Simulation summary

* half-Heusler TiPtSn (F-43m): DD-RSH-CAM with spin-orbit coupling theoretical band gap E$_g$ 1.05 eV
* triclinic SrLaEuNbO$_6$ (P$\bar{1}$): r2SCAN theoretical band gap E$_g$ 0.44 eV
* AuPb (P63/mmc), (11-20) surface: r2SCAN surface energy per unit area 0.59 J m-2
* monoclinic Ga$_2$AlAsSe$_3$(201) slab (Cm): r2SCAN (remark: may be polar) surface energy per unit area 0.53 J m-2
* CaV3O8 (P21/m): r2SCAN+U theoretical band gap E$_g$ 0.89 eV
* tetragonal K$_2$CdGeS$_4$ (I$\bar{4}$2m): r2SCAN theoretical smallest direct gap 3.18 eV
* orthorhombic SrRhBi$_2$(103) slab (Immm): r2SCAN+rVV10 surface energy per unit area 0.63 J m-2
* trigonal Ba$_3$Ge$_6$O$_9$N$_4$ (P3), gap: HSE06, wavelength: 589, thickness: 500: r2SCAN with independent particles and HSE06's gap, at long wavelengths zero-frequency IPA refractive index n(0) 1.83, long-wavelength birefringence in the independent-particle approximation 0.011
* cubic trinickel silicide (Pm$\bar{3}$m): phonons alone in PBEsol, at 300 K electronic mean free path ℓ at T = 300 K 11.0 nm
* orthorhombic AgHg$_2$BS$_4$ (Pmn2$_1$): r2SCAN, at 0 K, by one route P$_s$ 68.2 μC/cm²
* orthorhombic Gd$_2$Co$_2$Zn(011) slab (Immm): r2SCAN surface energy per unit area 1.16 J m-2
* MgIn2N2 (R-3m): HSE06 theoretical smallest direct gap 1.12 eV
* tetragonal Sc$_{11}$Ge$_{10}$ (I4/mmm): r2SCAN bulk modulus B$_0$ 92 GPa
* rhombohedral Ta$_2$Nb$_3$Mo$_2$(10$\bar{1}$4) slab (R$\bar{3}$m): r2SCAN work function φ 4.03 eV
* cubic Sc$_6$Sn$_2$O (Fm$\bar{3}$m): r2SCAN hyperbolic bandwidth 0.00 eV, chroma C* 3, lightness in CIE L*a*b* colour space 69, a* (redness/greenness) 1, color coordinate b* -2, minimum plasma energy over polarizations 2.58 eV
* HfSeS (P3m1), (01-13) surface: r2SCAN+rVV10 surface energy per unit area 0.51 J m-2
* RbPd3O6 (C2/m): r2SCANh theoretical band gap E$_g$ 1.56 eV
* monoclinic Ca$_5$Au$_2$ (C2/c): r2SCAN+rVV10, from the optical spectrum conduction-electron plasma energy 2.95 eV
* orthorhombic Cu$_3$In(010) slab (Pmmn): r2SCAN surface energy per unit area 1.21 J m-2
* monoclinic Al$_2$Sn$_2$O$_7$ (C2/c): HSE06 theoretical smallest direct gap 3.99 eV, bandgap calculated with spin–orbit coupling (SOC) 4.00 eV
* orthorhombic Dy$_2$(CN$_2$)NCl (Cmmm): r2SCAN+rVV10 heat of formation -1.66 eV atom⁻¹
* CrTi3Te6 (R-3), (11-20) surface: r2SCAN surface energy per unit area 0.43 J m-2
* Ho3Pd3Ga8 (Immm): r2SCAN coherence length ξ of the defect-free superconductor calculated with the r2SCAN functional 4566 nm, London magnetic penetration depth of the defect-free crystal from r2SCAN 72 nm, λ$_{ep}$⟨(ħω)²⟩ with the r²SCAN functional 87 meV², α²F-weighted log-average phonon energy from r2SCAN 13.4 meV
* c-hafnium oxide: r2SCAN high-frequency dielectric constant 4.91, lowest Γ-point optical vibrational wavenumber 238 cm⁻¹, highest optical phonon frequency for q → 0 including the nonanalytic term 634 cm⁻¹, average polar-mode frequency ⟨ω⟩ 238 cm⁻¹, smallest principal static dielectric constant 34.8; vs experiment: HfO2 (phase not stated): electronic permittivity 4 (refractive index squared)